In<sub>3</sub>Ir<sub>2</sub> in P-3m1 by r²SCAN => average volume per atom 19.4 Å3/atom
Ir<sub>3</sub>ZrY<sub>2</sub> in P6<sub>3</sub>/mmc by r²SCAN => zz component of the Y electric-field-gradient tensor in its principal axis system 3.47 ×10²¹ V/m², asymmetry parameter η of the Y EFG tensor 0.00, zz component of the Zr electric-field-gradient tensor in its principal axis system -11.9 ×10²¹ V/m², asymmetry parameter η of the Zr EFG tensor 0.00, Zr quadrupolar coupling constant C<sub>Q</sub> (absolute value) 50.8 MHz, highest ν<sub>NQR</sub>(Zr) 15.2 MHz
TiAl<sub>2</sub>Br<sub>8</sub> in Pnnm by r2SCAN+U+rVV10 => zz component of the Al electric-field-gradient tensor in its principal axis system -1.42 ×10²¹ V/m², asymmetry parameter η of the Al EFG tensor 0.35, Al quadrupolar coupling constant C<sub>Q</sub> (absolute value) 5.04 MHz, highest ν<sub>NQR</sub>(Al) 1.48 MHz, zz component of the Ti electric-field-gradient tensor in its principal axis system -5.27 ×10²¹ V/m², asymmetry parameter η of the Ti EFG tensor 0.53
C<sub>16</sub>H<sub>32</sub>N<sub>6</sub>NiO<sub>14</sub> in P-1 by r2SCAN+rVV10 => n(N 2p) per atom summed over filled states 3.1, mean energy of the filled nitrogen 2p states measured from the valence band edge -5.26 eV, n(H 1s) per atom summed over filled states 0.5, mean energy of the filled hydrogen 1s states measured from the valence band edge -6.69 eV, n(Ni 3d) per atom summed over filled states 8.2, mean energy of the filled nickel 3d states measured from the valence band edge -1.20 eV
RhBaSi<sub>2</sub> in Cmcm by r²SCAN => bulk resistivity times mean free path along the axis where the product is largest 40.0 ×10⁻¹⁶ Ω m²
GaYLa<sub>2</sub>O in P4/mmm by r²SCAN => ΔE<sub>f</sub> -1.50 eV per atom
Mn<sub>3</sub>WSc<sub>2</sub> in C2/m by r²SCAN => C11 134 GPa, C12 38.6 GPa, C13 46.4 GPa, C22 154 GPa, C23 49.2 GPa, C33 162 GPa
NpCdCsTe<sub>3</sub> in Cmcm by r2SCAN+rVV10 => energy above hull (E<sub>hull</sub>) 0.0 meV/atom, E<sub>coh</sub> 3.59 eV per atom, density ρ 6.27 g cm⁻³, heat of formation with spin-orbit effects included -1.124 eV per atom
AlGaSr<sub>3</sub>Ge<sub>2</sub> in Imm2 by r²SCAN => imaginary part of the interband dielectric function at 0.5 eV 4.2, imaginary part of the interband dielectric function at 0.75 eV 3.9, imaginary part of the interband dielectric function at 1 eV 9.2, imaginary part of the interband dielectric function at 1.25 eV 10, imaginary part of the interband dielectric function at 1.5 eV 9.2, imaginary part of the interband dielectric function at 2 eV 14
Sr<sub>7</sub>Ba<sub>2</sub> in P-3m1 by r²SCAN => smallest strontium–strontium separation d<sub>min</sub> 4.16 angstrom, d<sub>NN</sub>(Ba–Sr) 4.23 angstrom
H<sub>3</sub>O<sub>4</sub>SF in Pnma by r2SCAN+rVV10 => zz component of the S electric-field-gradient tensor in its principal axis system 8.93 ×10²¹ V/m², asymmetry parameter η of the S EFG tensor 0.03, S quadrupolar coupling constant C<sub>Q</sub> (absolute value) 15.0 MHz, highest ν<sub>NQR</sub>(S) 7.49 MHz, zz component of the F electric-field-gradient tensor in its principal axis system 24.0 ×10²¹ V/m², asymmetry parameter η of the F EFG tensor 0.01
ZrInAuTe<sub>3</sub> in Cmcm by r2SCAN+rVV10 => imaginary part of the interband dielectric function at 0.5 eV 8.3, imaginary part of the interband dielectric function at 0.75 eV 12, imaginary part of the interband dielectric function at 1 eV 11, imaginary part of the interband dielectric function at 1.25 eV 16, imaginary part of the interband dielectric function at 1.5 eV 20, imaginary part of the interband dielectric function at 2 eV 20